DFT results

Within SCAN, zinc beryllium sulfide (ZnBe2S3) (space group No. 9) is found to have a hole mass (harmonic mean over directions) of 0.483 m_e and a median energy of the optical transitions of 7.531 eV.
Within DFT-HSE06, ordered Cd0.4Hg0.6S0.4Te0.6 (space group No. 44) is found to have a calculated band gap of 0.00 eV.
Within MGGAC, ordered Y2Si0.5Ge0.5S (space group No. 65) is found to have a density of states within about 0.2 eV of the Fermi level of 0.157 states/eV per atom.
Cu2PbTe3 (space group Imm2) was studied in DFT-r2SCAN, where its density equals 6.663 g/cm³, its mean distance to the nearest neighbour equals 2.627 Å, its lattice constant a equals 4.358 Å, its lattice constant b equals 13.28 Å, its lattice constant c equals 6.175 Å and its mean distance from the Pb site to its 4 nearest neighbours equals 2.971 Å.
Within DFT-PBEsol, the Cr-Fe-Ni-Pd compound Cr3Fe7Ni2Pd2 (space group No. 99) (remark: doubtful) is found to have a magnetic moment of 0.86 μB/atom.
H4MnO2Cl2 (space group No. 12) (under uniaxial strain of +3% in the [001] direction, other dimensions fixed) was studied in LDA+U (remark: not the ground state), where its largest spin moment on one atom equals 4.520 μB.
lanthanum rhodium selenide (La3RhSe2) (space group No. 139) was studied in r²SCAN+SOC, where its volume equals 28.3 Å³/atom.
Within DFT-PBEsol, the Ag-Al compound Ag5Al6 (space group No. 71) (at 6 gigapascals) is found to have a longest distance from Al to its first shell of neighbours of 3.145 Å and a change in volume of -5.646 %.
Within BLYP, the Ti-Ru-Al compound Ti5Ru4Al (space group No. 123) (remark: doubtful: it includes the strain energy of another functional's geometry) is found to have a formation energy of -0.64 eV/atom.
Within OFR2, barium iridium platinum oxide (BaIrPtO6) (space group No. 149) (under biaxial strain of +0.5% in the (0001) plane) is found to have a calculated band gap of 0.00 eV.
the Nb-Mo-Ga compound Nb2MoGa2 (space group No. 127) was studied in mBEEF, where its density of states within about 0.2 eV of the Fermi level equals 0.351 states/eV per atom.
Ba2HfO4 (space group I4/mmm) was studied in PET-OMAD-S (machine-learned potential), where its bulk modulus equals 114 GPa.
Within DFT-PBEsol, iron indium nitride (Fe2InN) (space group No. 194) is found to have a formation energy of -0.04 eV/atom.
Within rev-vdW-DF2, Hf2NbSe2Te4 (space group No. 156) (under biaxial strain of +3% in the (0001) plane) is found to have a density of states within about 0.2 eV of the Fermi level of 0.437 states/eV per atom, an energy relative to the unstrained cell of 15.09 meV/atom and a mean in-plane stress, positive in tension of 2.789 GPa.
Within r²SCAN+D3(BJ), C4H5BrN2O (space group No. 2) (at 1 gigapascals) is found to have a density of 2.236 g/cm³, a mean distance to the nearest neighbour of 1.226 Å, a shortest distance from H to its first shell of neighbours of 1.007 Å, a longest distance from H to its first shell of neighbours of 1.092 Å and a change in volume of -7.061 %.
Within DFT-HSE06, LiLa2FeO6 (space group R-3) (remark: not the ground state) is found to have a volume of 11.2 Å³/atom.
Within MACE-MPA-0+D3(BJ) (machine-learned potential), ordered Al0.5In0.5SiTe3 (space group No. 149) is found to have a bulk modulus of 34 GPa.
Within DFT-PBEsol, scandium titanium vanadium oxide (ScTi2VO6) (space group No. 146) (R3 site ordering, fraction of unlike pairs = 88%) is found to have a calculated band gap of 0.00 eV.
Within HLE16, ordered In0.8Al0.2P (space group No. 119) is found to have a hole mass (harmonic mean over directions) of 0.280 m_e.
Within DFT (LDA), C4H5NO4Se (space group P-1) is found to have a hole mass (harmonic mean over directions) of 4.490 m_e.
Within DFT-r2SCAN, ordered Ba0.5Sr0.5AgAuSnSe4 (space group No. 3) (under biaxial strain of +1% in the (001) plane) is found to have a volume of 28.7 Å³/atom.
Within EAM (force field), the Mo-Co-Pt compound Mo4Co3Pt3 (space group No. 156) is found to have a shear modulus (Hill average) of 40.90 GPa, a Young's modulus (Hill average) of 113.9 GPa, an elastic constant C11 of 246.3 GPa, an elastic constant C12 of 176.9 GPa, an elastic constant C13 of 123.4 GPa and an elastic constant C33 of 256.3 GPa.
Within PET-OMat-S (machine-learned potential), Ru2CuAl2Ga (space group I4/mmm) (remark: without LO-TO splitting) is found to have a highest zone-center phonon of 373 cm-1.
Within GAM, Na2H4InO4I (space group P4/nmm) is found to have a formation energy of -1.21 eV/atom.